Simulation summary

| Compound | Space group | Method | Result |
|---|---|---|---|
| tetragonal MnAu₃ | I4/mmm | DFT (r2SCAN) | elastic stiffness C11 164 GPa; elastic stiffness C12 121 GPa; elastic stiffness C13 129 GPa; elastic stiffness C33 167 GPa; elastic stiffness C44 49.5 GPa; elastic stiffness C66 28.8 GPa |
| FeNiP | P4/nmm | DFT (r2SCAN) | unscreened intraband plasma energy 3.00 eV; minimum unscreened ħω_p over polarizations 2.31 eV; energy of the lowest plasmon mode 20.36 eV; solar absorptance at zero transmittance 46 %; daylight transmission at 10 nm thickness 23 %; hyperbolic window width 0.00 eV |
| rhombohedral Rb₆RuF₁₂ | R3̄ | DFT (r2SCAN) | rubidium 4p occupation number per atom 6.0; occupied Rb 4p band center relative to the valence band maximum -7.35 eV; ruthenium 4d occupation number per atom 5.2; occupied Ru 4d band center relative to the valence band maximum -5.24 eV; fluorine 2p occupation number per atom 5.6; occupied F 2p band center relative to the valence band maximum -2.06 eV |
| monoclinic C₄H₇CuNO₅ | P2₁/c | r²SCAN+rVV10 | electron DOS mass mde 5.4 m_0; effective DOS Nc (T = 300 K) 3.2e+20 cm⁻³; separation between the lowest conduction band and the next one of the same spin 0.00 eV; separation between the spin-up and spin-down conduction band minima 2.63 eV; hole effective mass 7.1 m_0; m*_DOS,h 8.3 m_0 |